First-principles data

* molybdic anhydride, sheet, strained -2% along both in-plane axes: HSE06@PBE CBM depth below vacuum 6.34 eV
* MoSe2, sheet: HSE06@PBE CBM depth below vacuum 3.33 eV
* moly disulfide, sheet: RPBE CBM depth below vacuum 4.30 eV
* GeSb$_2$Se$_4$, sheet: rev-vdW-DF2 (remark: doubtful) CBM depth below vacuum 5.74 eV
* BaSb$_2$Te$_4$, sheet: r2SCAN CBM depth below vacuum 4.55 eV
* ZnCdP2S6, sheet: PBEsol CBM depth below vacuum 4.24 eV
* ordered W$_{0.5}$Mo$_{0.5}$Te$_2$, sheet: r2SCAN CBM depth below vacuum 3.80 eV
* WSSe, sheet, strained +2.4% along both in-plane axes: HSE06@PBE (remark: doubtful) CBM depth below vacuum 4.01 eV
* ordered HfS$_{0.5}$Se$_{1.5}$, sheet: rev-vdW-DF2 CBM depth below vacuum 5.03 eV
* NiClBr, sheet: r2SCAN (remark: doubtful) CBM depth below vacuum 4.54 eV
* Li$_4$OI$_2$, sheet: MS2 CBM depth below vacuum 1.15 eV
* WMoS4, sheet: PW91 CBM depth below vacuum 4.26 eV